interstitial oxygen near the interface of SiO2 with Si0.75Ge0.25(001) pseudomorphically strained to Si (8.5 Å into the Si0.75Ge0.25 from interface 1, bonded to 2 Si at charge 0) was studied in TASK (remark: one site in one model; shallow levels aren't counted), where its sole stable charge state within the Si0.75Ge0.25 band gap equals 0.00 e.